Calculated properties

formula & symmetry & system & functional & remark & result \\
\hline
HfRuCuSi$_{2}$ & I$\bar{4}$m2 & (001) in-plane biaxial strain of +2.25%, no out-of-plane cell relaxation & TM & - & density of states N(E) averaged over approximately E$_{F}$ ± 0.2 eV 0.673 states/eV per atom; elastic strain energy 17.16 meV/atom; average in-plane stress (tensile positive) 8.471 GPa \\
Ti2TaAl3 & P-3m1 & - & LDA+SOC & - & density of states N(E) averaged over approximately E$_{F}$ ± 0.2 eV 0.681 states/eV per atom \\
AgHg2GaO4 & I-42m & - & PBEsol+SOC & - & density of states N(E) averaged over approximately E$_{F}$ ± 0.2 eV 0.298 states/eV per atom \\
2H-TaSe2 & P63/mmc & +1.12% shear strain between [1-100] and [0001] & rVV10 & - & density of states N(E) averaged over approximately E$_{F}$ ± 0.2 eV 0.866 states/eV per atom; elastic strain energy 0.063 meV/atom; σ$_{shear}$ 0.077 GPa \\
LaCuGa6 & P4/mmm & on the lattice of LaAgGa6 & DFT-r2SCAN & - & density of states N(E) averaged over approximately E$_{F}$ ± 0.2 eV 0.234 states/eV per atom \\
Sc4AlC2Sb & P-6m2 & - & DFT-HSE06 & - & density of states N(E) averaged over approximately E$_{F}$ ± 0.2 eV 0.214 states/eV per atom \\
W2Cu & P-3m1 & - & HISS+SOC & - & density of states N(E) averaged over approximately E$_{F}$ ± 0.2 eV 0.565 states/eV per atom; mean carrier speed at the Fermi energy 4.712 10⁵ m/s \\
TaPt & P4/nmm & ε$_{biax}$ = +3% in the (100) plane & optB88-vdW & - & density of states N(E) averaged over approximately E$_{F}$ ± 0.2 eV 0.492 states/eV per atom; mean carrier speed at the Fermi energy 5.453 10⁵ m/s; elastic strain energy 18.00 meV/atom; average in-plane stress (tensile positive) 5.408 GPa \\
MnPd$_{5}$ & P$\bar{6}$2m & applied [1$\bar{1}$00]–[11$\bar{2}$0] shear of +4.5% & DFT-r2SCAN & not the ground state & density of states N(E) averaged over approximately E$_{F}$ ± 0.2 eV 0.883 states/eV per atom; degree of spin polarisation around E$_{F}$ -33.47 %; largest single-site spin moment (m$_{max}$) 4.228 Bohr magnetons \\
MgRh$_{2}$B$_{2}$ & I4/mmm & - & DFT-HSE06 & - & density of states N(E) averaged over approximately E$_{F}$ ± 0.2 eV 0.101 states/eV per atom \\
Pd$_{2}$Si$_{3}$ & P6$_{3}$/mmc & - & HSEsol & - & density of states N(E) averaged over approximately E$_{F}$ ± 0.2 eV 0.218 states/eV per atom \\
CaLaPdAu & Amm2 & constrained to the CaLaPdCu lattice & HSEsol & - & density of states N(E) averaged over approximately E$_{F}$ ± 0.2 eV 0.509 states/eV per atom; mean carrier speed at the Fermi energy 4.929 10⁵ m/s \\
Ti3NbN4 & Pm-3m & - & vdW-DF-cx & - & density of states N(E) averaged over approximately E$_{F}$ ± 0.2 eV 0.420 states/eV per atom \\
vanadium monosulfide (VS) & P$\bar{6}$m2 & constrained to the TiS lattice & TM & - & density of states N(E) averaged over approximately E$_{F}$ ± 0.2 eV 0.933 states/eV per atom; mean carrier speed at the Fermi energy 2.983 10⁵ m/s \\
Nb$_{2}$TaMo & C2/m & - & DFT-r2SCAN & - & density of states N(E) averaged over approximately E$_{F}$ ± 0.2 eV 1.083 states/eV per atom; mean carrier speed at the Fermi energy 5.537 10⁵ m/s; direction-averaged ω$_{p}$ 8.137 eV; ρ × λ (directional average) 5.237 10⁻¹⁶ Ω m² \\
Pt$_{4}$Pd$_{3}$Al & I4/mmm & - & BEEF-vdW & - & density of states N(E) averaged over approximately E$_{F}$ ± 0.2 eV 1.160 states/eV per atom \\